Computed values

Sb2Br9 (P-3m1)
functional: r2SCAN+rVV10
density: 3.62 g/cm³
energy above competing phases: 125 meV/atom
cohesive energy: 2.08 eV/atom
states at Fermi level: 0.27 per eV per atom

BiSbSeBr (R-3m)
functional: r2SCAN+rVV10
density: 6.38 g/cm³
energy above competing phases: 19 meV/atom
cohesive energy: 2.84 eV/atom